Crystal & Symmetry & Functional & Remark & net magnetic moment μ [μ_B/atom] & expt. \\
\hline
Na1 Ni2 Sr2 Zn1 & P$\bar{3}$m1 & r²SCAN+rVV10 & - & 0.00 & - \\
Ag7 F48 Mn1 Si1 V7 & C2/m & r2SCAN meta-GGA & the magnetic order is undecided & 0.08 & - \\
B20 FeGe & P213 & OFR2 & - & 0.53 & saturation moment per atom = 0.5 μB (B20, bulk, field-saturated helimagnet) \\
Ca1 Ga1 Se4 Y1 & Pnma & r²SCAN+rVV10 & - & 0.00 & - \\
Cr1 Ge2 & I4/mcm & DFT (PBEsol) & - & 0.00 & - \\
Ni7 Si1 & Fm$\bar{3}$m & r2SCAN meta-GGA & - & 0.46 & - \\
Al4 As2 Si1 Te1 & I$\bar{4}$ & r2SCAN meta-GGA & - & 0.00 & - \\
Si1 Ta1 Zr1 & I4/mmm & r2SCAN meta-GGA & - & 0.00 & - \\
Cu1 Mo4 O16 Rb3 Zn2 & I$\bar{4}$2d & r2SCAN meta-GGA & - & 0.00 & - \\
La2SnO2 & I4/mmm & r2SCAN meta-GGA & - & 0.00 & - \\
Al1 Cu5 Sr2 Y2 & R3m & r2SCAN meta-GGA & - & 0.00 & - \\
ordered Hg$_{0.5}$Cd$_{0.25}$Zn$_{0.25}$S & P$\bar{4}$m2 & r2SCAN meta-GGA & - & 0.00 & - \\
F2 Nb2 O11 Ta3 & Amm2 & r²SCAN+D4 & - & 0.00 & - \\
Gd2TiO5 & P21/c & HSE06 hybrid DFT & the magnetic order is undecided & 0.00 & - \\
Cs2Ba & P63/mmc & r²SCAN+rVV10 & - & 0.10 & - \\
As1 I3 Sr3 & I4$_{1}$32 & r2SCAN meta-GGA & - & 0.00 & - \\
As2 Ga2 Sc1 Te2 & P$\bar{3}$m1 & r²SCAN+rVV10 & - & 0.00 & - \\
CsRh4GeSiAs & Pmmm & r2SCAN meta-GGA & - & 0.00 & - \\
C3 Nb2 Y1 & P6$_{3}$/mmc & r2SCAN meta-GGA & - & 0.00 & - \\
ThIBr3 & C2/m & HSE06+D3 & - & 0.00 & - \\
P1 Re2 & Pnma & r2SCAN meta-GGA & - & 0.00 & - \\
Mg3 O6 Te1 & C2/c & r2SCAN meta-GGA & - & 0.00 & - \\
Al1 Hg1 In1 S4 & I$\bar{4}$ & HSE06+D3 & - & 0.00 & - \\
Mo1 Sc1 W2 & P4/nmm & r2SCAN meta-GGA & - & 0.00 & - \\